Formula & Space group & System & Method & Result \\
\hline
orthorhombic TaNbRu$_3$ & Cmcm, orthorhombic & - & DFT (LDA) & density of states within about 0.4 eV of the Fermi level 0.735 states/eV per atom \\
hexagonal Mg$_4$IrPtIn$_2$ & P$\bar{6}$m2, hexagonal & - & DFT-PBEsol & density of states within about 0.2 eV of the Fermi level 0.500 states/eV per atom; shear modulus (Hill average) 30.19 GPa; Young's modulus (Hill average) 81.64 GPa; elastic constant C11 157.9 GPa; elastic constant C12 107.0 GPa; elastic constant C13 42.19 GPa \\
trigonal K$_2$PbSnAs$_2$ & P3m1, trigonal & - & DFT-r2SCAN & electron effective mass 0.15 electron masses \\
tetragonal Ni$_2$AuCu & I$\bar{4}$m2, tetragonal & - & DFT-r2SCAN & density of states within about 0.4 eV of the Fermi level 0.874 states/eV per atom; spin polarisation near the Fermi level -64.03 %; largest spin moment on one atom 0.709 μB \\
Ta3MoAs4P4 & Cm & neutral Ta vacancy (next to 5 As, 3 P and 3 Ta), 36-atom cell & HSEsol & density of states within about 0.4 eV of the Fermi level 0.249 states/eV per atom \\
Zr3PtPd2Zn3 & P31m & - & DFT-r2SCAN & density of states within about 0.4 eV of the Fermi level 0.662 states/eV per atom \\
CdZnTe2 & P3m1 & - & B1WC & computed band gap 1.72 eV \\
tetragonal MnFeCo$_2$Ni$_4$ & P4mm, tetragonal & Au$_{Ni}$ center (next to 4 Co, 4 Fe and 4 Ni), 1 out of 16 & PET-OMat-S (machine-learned potential) & substitution energy 0.64 eV \\